First-principles data

At the PBE level, a neutral P vacancy in Al2AsP [P3m1] (36-atom cell) (remark: doubtful) shows a net spin moment of the cell of 0.250 μB and a largest spin moment on one atom of 0.016 μB. According to PBE+D3(BJ), the neutral W vacancy (V_W) (site 1 of 4) in W₄S₃Se₅ [No. 156] (36-atom cell) (remark: doubtful) has a net spin moment of the cell of 0.362 μB and a largest spin moment on one atom of 0.032 μB.